Calculated properties

| crystal | case | theory | remark | result |
|---|---|---|---|---|
| a-InZnO (In:Zn = 5:1) | O atom (bonded to 4 In; 3.99 Å from the defect) at an O vacancy with one H 4.1 Å away (charge +1; as H on metal; the missing O was bonded to 4 In; the metals nearest to the vacant site are In at 2.2 Å, In at 2.3 Å, In at 2.5 Å, In at 2.7 Å and Zn at 2.9 Å) | LAK on r²SCAN geometries | such values missed their lab check; a learned potential made the glass | quadrupole coupling C_Q of ¹⁷O 1.45 MHz |
| amorphous In-Ga-Zn oxide (In:Ga:Zn = 1:3:6) | O atom (bonded to 1 In, 1 Ga and 1 Zn; 3.60 Å from the defect) at an O vacancy (charge 0; the missing O was bonded to 1 In, 1 Ga and 2 Zn; nearest metals In at 1.6 Å, Ga at 1.9 Å, Zn at 2.1 Å, Zn at 2.1 Å and Zn at 3.5 Å) | r²SCAN | such values missed their lab check; a learned potential made the glass | quadrupole coupling C_Q of ¹⁷O 3.59 MHz; field-gradient asymmetry η 0.71 |
| a-InGaO (In:Ga = 1:2) | O atom (bonded to 1 In and 2 Ga at 1.82 to 2.19 Å), defect-free, melt-quenched sample 4 | r²SCAN with semicore states | such values missed their lab check; a learned potential made the glass | quadrupole coupling C_Q of ¹⁷O 6.14 MHz |
| amorphous In-Ga-Zn oxide (In:Ga:Zn = 1:4:1) | O atom (bonded to 2 Ga and 1 Zn; to 3 Ga and 1 Zn without the defect; 2.74 Å from the defect) at interstitial H (charge +1; as a hydroxyl; nearest metals Ga at 2.3 Å, Zn at 2.4 Å, Zn at 2.4 Å, Ga at 2.7 Å and Ga at 3.0 Å) | LAK on r²SCAN geometries | such values missed their lab check; a learned potential made the glass | quadrupole coupling C_Q of ¹⁷O -4.06 MHz |
| amorphous mixed oxide of indium, gallium and zinc in the atomic proportions 2:1:3 | O atom (bonded to 3 In and 1 Zn; 1.77 Å from the defect) at interstitial H (charge +1; as a hydroxyl; nearest metals Zn at 2.5 Å, Zn at 2.5 Å, Zn at 2.6 Å, In at 2.7 Å and In at 3.2 Å) | LAK on r²SCAN geometries | such values missed their lab check; a learned potential made the glass; includes a lasting rearrangement of the glass | quadrupole coupling C_Q of ¹⁷O -1.68 MHz |
| amorphous InGaZnO$_4$ | O atom (bonded to 1 Ga and 2 Zn; 3.58 Å from the defect) at interstitial H (charge -1; as H on metal; nearest metals Ga at 1.7 Å, Zn at 1.7 Å, Zn at 2.7 Å, Ga at 3.3 Å and Ga at 3.3 Å) | r²SCAN | such values missed their lab check; a learned potential made the glass; usually not the lowest form at this charge; includes a lasting rearrangement of the glass | quadrupole coupling C_Q of ¹⁷O 5.49 MHz; field-gradient asymmetry η 0.34 |
| amorphous In-Ga-Zn oxide (In:Ga:Zn = 3:2:1) | O atom (bonded to 2 In and 1 Ga; 2.69 Å from the defect) at interstitial H (charge +1; as a hydroxyl; nearest metals Ga at 2.5 Å, In at 2.6 Å, Ga at 2.6 Å, In at 2.7 Å and In at 2.8 Å) | LAK on r²SCAN geometries | such values missed their lab check; a learned potential made the glass | quadrupole coupling C_Q of ¹⁷O 4.41 MHz |
| a-InGaO (In:Ga = 2:1) | O atom (bonded to 2 In and 1 Ga; 2.95 Å from the defect) at interstitial H (charge +1; as a hydroxyl; nearest metals In at 2.6 Å, Ga at 2.6 Å, In at 2.7 Å, In at 2.8 Å and In at 3.5 Å) | r²SCAN | such values missed their lab check; a learned potential made the glass | quadrupole coupling C_Q of ¹⁷O 4.83 MHz; field-gradient asymmetry η 0.76 |
| a-InGaO (In:Ga = 1:5) | O atom (bonded to 3 Ga; to 1 In and 2 Ga without the defect; 3.83 Å from the defect) at an O vacancy holding one H (charge -1; as H on metal; the missing O was bonded to 1 In and 2 Ga; nearest metals In at 1.8 Å, Ga at 2.0 Å, Ga at 2.2 Å, Ga at 3.3 Å and Ga at 3.5 Å) | LAK on r²SCAN geometries | such values missed their lab check; a learned potential made the glass; metals trap two of the electrons, and in HSE06 such forms are almost never as stable as charge +1 | quadrupole coupling C_Q of ¹⁷O 5.13 MHz |
| amorphous In-Zn oxide (In:Zn = 1:2) | O atom (neighbours Zn at 1.95 Å (which has 4 O), In at 2.08 Å (4 O), In at 2.19 Å (5 O), Zn at 2.29 Å (5 O); 2.65 Å from the defect) at an O vacancy holding one H (charge -1; as H on metal; the missing O was bonded to 3 In and 2 Zn; nearest metals In at 1.8 Å, Zn at 2.1 Å, In at 2.3 Å, In at 2.8 Å and Zn at 2.9 Å) | r²SCAN | such values missed their lab check; a learned potential made the glass; it may ionize in a larger cell; metals trap two of the electrons, and in HSE06 such forms are almost never as stable as charge +1 | quadrupole coupling C_Q of ¹⁷O 4.58 MHz; field-gradient asymmetry η 0.14 |
| a-InZnO (In:Zn = 2:1) | O atom (bonded to 4 In; 3.96 Å from the defect) at interstitial H (charge +1; as a hydroxyl; nearest metals Zn at 2.4 Å, Zn at 2.5 Å, In at 2.6 Å, Zn at 2.6 Å and Zn at 3.0 Å) | r²SCAN | such values missed their lab check; a learned potential made the glass | quadrupole coupling C_Q of ¹⁷O -2.83 MHz; field-gradient asymmetry η 0.49 |
| a-GaZnO (Ga:Zn = 2:1) | O atom (bonded to 3 Ga and 1 Zn at 1.88 to 2.28 Å), defect-free, melt-quenched sample 5 | LAK on r²SCAN geometries | such values missed their lab check; a learned potential made the glass | quadrupole coupling C_Q of ¹⁷O -3.25 MHz |
| amorphous Ga2O3 | O atom (bonded to 3 Ga at 1.86 to 1.97 Å), defect-free, quenched sample 6 | r²SCAN with semicore states | such values missed their lab check; a learned potential made the glass | quadrupole coupling C_Q of ¹⁷O 4.33 MHz |
| a-GaZnO (Ga:Zn = 1:5) | O atom (neighbours Zn at 1.95 Å (which has 4 O), Zn at 1.97 Å (4 O), Zn at 2.01 Å (4 O), Ga at 2.05 Å (3 O); 2.4 Å from the defect) at an O vacancy holding one H (charge -1; as H on metal; the missing O was bonded to 2 Ga and 1 Zn; nearest metals Ga at 1.4 Å, Ga at 1.6 Å, Zn at 1.7 Å, Zn at 3.2 Å and Zn at 3.3 Å) | r²SCAN | such values missed their lab check; a learned potential made the glass; it may ionize in a larger cell; metals trap two of the electrons, and in HSE06 such forms are almost never as stable as charge +1 | quadrupole coupling C_Q of ¹⁷O -2.53 MHz; field-gradient asymmetry η 0.37 |
| a-GaZnO (Ga:Zn = 5:1) | O atom (bonded to 2 Ga and 1 Zn; 2.91 Å from the defect) at an O vacancy (charge +2; the missing O was bonded to 2 Ga and 1 Zn; nearest metals Zn at 2.2 Å, Ga at 2.4 Å, Ga at 2.9 Å, Zn at 3.3 Å and Ga at 3.3 Å) | HSE06 on r²SCAN geometries | such values missed their lab check; a learned potential made the glass; includes a lasting rearrangement of the glass | quadrupole coupling C_Q of ¹⁷O 5.76 MHz |
| a-InGaO (In:Ga = 3:1) | O atom (bonded to 4 In; 2.70 Å from the defect) at an O vacancy holding one H (charge -1; as H on metal; the missing O was bonded to 4 In; nearest metals In at 1.7 Å, In at 2.3 Å, In at 2.4 Å, In at 2.7 Å and In at 3.2 Å) | r²SCAN | such values missed their lab check; a learned potential made the glass; it may ionize in a larger cell; metals trap two of the electrons, and in HSE06 such forms are almost never as stable as charge +1 | quadrupole coupling C_Q of ¹⁷O 2.96 MHz; field-gradient asymmetry η 0.55 |
| amorphous mixed oxide of indium, gallium and zinc in the atomic proportions 1:1:4 | O atom (bonded to 1 Ga and 3 Zn; 2.74 Å from the defect) at interstitial H (charge -1; as H on metal; nearest metals Zn at 1.6 Å, Zn at 1.8 Å, Zn at 2.7 Å, Zn at 3.0 Å and Ga at 3.1 Å) | r²SCAN | such values missed their lab check; a learned potential made the glass; usually not the lowest form at this charge | quadrupole coupling C_Q of ¹⁷O -2.79 MHz; field-gradient asymmetry η 0.84 |
| amorphous mixed oxide of indium, gallium and zinc in the atomic proportions 2:3:1 | O atom (bonded to 2 In and 1 Ga; 2.76 Å from the defect) at interstitial H (charge -1; as H on metal; nearest metals In at 2.0 Å, In at 2.0 Å, Ga at 2.6 Å, Zn at 3.2 Å and In at 3.3 Å) | r²SCAN | such values missed their lab check; a learned potential made the glass; usually not the lowest form at this charge | quadrupole coupling C_Q of ¹⁷O 2.79 MHz; field-gradient asymmetry η 0.56 |
| a-InZnO (In:Zn = 1:1) | O atom (bonded to 2 In and 2 Zn; 2.96 Å from the defect) at an O vacancy with one H 2.3 Å away (charge -1; as H on metal; the missing O was bonded to 1 In and 3 Zn; the metals nearest to the vacant site are In at 1.9 Å, Zn at 2.0 Å, Zn at 2.2 Å, Zn at 2.2 Å and In at 3.0 Å) | LAK on r²SCAN geometries | such values missed their lab check; a learned potential made the glass; it may ionize in a larger cell; metals trap two of the electrons, and in HSE06 such forms are almost never as stable as charge +1 | quadrupole coupling C_Q of ¹⁷O 2.77 MHz |
| a-GaZnO (Ga:Zn = 1:1) | O atom (bonded to 3 Zn; to 1 Ga and 2 Zn without the defect; 3.20 Å from the defect) at an O vacancy holding two H (charge 0; as two H on metals; the missing O was bonded to 2 Ga and 1 Zn; nearest metals Ga at 1.7 Å, Ga at 2.9 Å, Ga at 3.1 Å, Zn at 3.6 Å and Ga at 3.7 Å) | LAK on r²SCAN geometries | such values missed their lab check; a learned potential made the glass; includes a lasting rearrangement of the glass; the sign means little, as η is near 1 | quadrupole coupling C_Q of ¹⁷O 3.41 MHz |
| a-InZnO (In:Zn = 1:3) | O atom (neighbours Zn at 1.95 Å (which has 4 O), Zn at 2.12 Å (4 O), In at 2.19 Å (5 O), In at 2.35 Å (6 O); 2.2 Å from the defect) at an O vacancy (charge +2; the missing O was bonded to 1 In and 4 Zn; nearest metals Zn at 2.0 Å, Zn at 2.1 Å, Zn at 2.3 Å, In at 2.4 Å and Zn at 3.0 Å) | HSE06 on r²SCAN geometries | such values missed their lab check; a learned potential made the glass; includes a lasting rearrangement of the glass | quadrupole coupling C_Q of ¹⁷O 2.83 MHz; field-gradient asymmetry η 0.59 |
| amorphous mixed oxide of indium, gallium and zinc in the atomic proportions 5:1:6 | O atom (bonded to 2 In and 2 Zn at 1.99 to 2.34 Å), defect-free, melt-quenched sample 6 | LAK on r²SCAN geometries | such values missed their lab check; a learned potential made the glass | quadrupole coupling C_Q of ¹⁷O -1.93 MHz |
| amorphous Ga-Zn oxide (Ga:Zn = 1:2) | O atom (bonded to 1 Ga and 2 Zn; 2.69 Å from the defect) at an O vacancy holding one H (charge -1; as H on metal; the missing O was bonded to 1 Ga and 3 Zn; nearest metals Ga at 1.7 Å, Zn at 1.9 Å, Zn at 2.1 Å, Zn at 2.3 Å and Ga at 3.5 Å) | r²SCAN | such values missed their lab check; a learned potential made the glass; metals trap two of the electrons, and in HSE06 such forms are almost never as stable as charge +1; the sign means little, as η is near 1 | quadrupole coupling C_Q of ¹⁷O 4.42 MHz; field-gradient asymmetry η 0.94 |
| amorphous mixed oxide of indium, gallium and zinc in the atomic proportions 10:1:1 | O atom (bonded to 4 In; 1.64 Å from the defect) at an O vacancy (charge +2; the missing O was bonded to 4 In; nearest metals In at 2.1 Å, In at 2.2 Å, In at 2.5 Å, In at 2.7 Å and In at 3.0 Å) | r²SCAN | such values missed their lab check; a learned potential made the glass; includes a lasting rearrangement of the glass | quadrupole coupling C_Q of ¹⁷O 3.69 MHz; field-gradient asymmetry η 0.15 |
| a-InZnO (In:Zn = 1:5) | O atom (bonded to 4 Zn at 1.91 to 2.09 Å), defect-free, melt-quenched sample 3 | r²SCAN with semicore states | such values missed their lab check; a learned potential made the glass | quadrupole coupling C_Q of ¹⁷O 2.65 MHz |
| amorphous In-Ga-Zn oxide (In:Ga:Zn = 1:3:2) | O atom (bonded to 3 Ga; 2.24 Å from the defect) at interstitial H (charge -1; as a hydroxyl; nearest metals Zn at 2.7 Å, Ga at 2.7 Å, Ga at 2.9 Å, In at 2.9 Å and Ga at 3.2 Å) | LAK on r²SCAN geometries | such values missed their lab check; a learned potential made the glass; metals trap two of the electrons, and in HSE06 such forms are almost never as stable as charge +1 | quadrupole coupling C_Q of ¹⁷O -4.66 MHz |
| amorphous In-Ga-Zn oxide (In:Ga:Zn = 2:1:2) | O atom (bonded to 4 Zn; 3.47 Å from the defect) at an O vacancy holding one H (charge -1; as H on metal; the missing O was bonded to 1 Ga and 3 Zn; nearest metals Zn at 1.7 Å, Ga at 2.1 Å, Zn at 2.5 Å, Zn at 2.8 Å and In at 2.8 Å) | HSE06 on r²SCAN geometries | such values missed their lab check; a learned potential made the glass; it may ionize in a larger cell; metals trap two of the electrons, and in HSE06 such forms are almost never as stable as charge +1 | quadrupole coupling C_Q of ¹⁷O 2.30 MHz |